Within harmonic transition-state theory on r2SCAN+rVV10//rev-vdW-DF2, CH3CHC(O)CHCCHCHCH* + O* → CH3CHC(O)CHCCHCHC* + OH* on Ru(0001) (remark: the same calculation in rev-vdW-DF2 missed its lab check on barriers) is found to have a lg(kf/s⁻¹) at 200 °C, site-normalised, unit coverages of -2.3, a lg(kf/s⁻¹) at 300 °C, site-normalised, unit coverages of 0.4, a lg(kf/s⁻¹) at 400 °C, site-normalised, unit coverages of 2.4 and a common logarithm of the rate constant of the back reaction in s⁻¹ per site, at 300 °C and unit coverages of 3.7.

the reaction Al(acac)(CH3)2* → Al(CH3)2* + acac* on Mo(110) (acac: acetylacetonate) was studied in harmonic transition-state theory on optB88-vdW//rev-vdW-DF2 (remark: the same calculation in rev-vdW-DF2 missed its lab check on barriers), where its lg(k_fwd/s⁻¹) at 200 °C equals 9.0, its lg(k_fwd/s⁻¹) at 300 °C equals 9.8, its lg(k_fwd/s⁻¹) at 400 °C equals 10.4, its common logarithm of the rate constant of the back reaction in s⁻¹ per site, at 300 °C and unit coverages equals 11.9 and its log10 of the reaction probability per gas-surface collision at 300 °C equals 0.0.

Within harmonic transition-state theory on optB88-vdW//rev-vdW-DF2, the elementary step CH3C(C)(CH3)NH2* + * → CH3C(C)CH3* + NH2* on Rh(111) (remark: the same calculation in rev-vdW-DF2 missed its lab check on barriers) is found to have a lg(k_fwd/s⁻¹) at 200 °C of 5.5, a lg(k_fwd/s⁻¹) at 300 °C of 7.2, a lg(k_fwd/s⁻¹) at 400 °C of 8.3 and a common logarithm of the rate constant of the back reaction in s⁻¹ per site, at 300 °C and unit coverages of 3.7.

the elementary step CH2CCCHCH2CHC* + * → CCHCH2CHC* + CH2C* on Ir(111) was studied in harmonic transition-state theory on r2SCAN+rVV10//rev-vdW-DF2 (remark: the same calculation in rev-vdW-DF2 missed its lab check on barriers), where its lg(k_fwd/s⁻¹) at 200 °C equals 5.3, its lg(k_fwd/s⁻¹) at 300 °C equals 6.7, its lg(k_fwd/s⁻¹) at 400 °C equals 7.7 and its common logarithm of the rate constant of the back reaction in s⁻¹ per site, at 300 °C and unit coverages equals -3.8.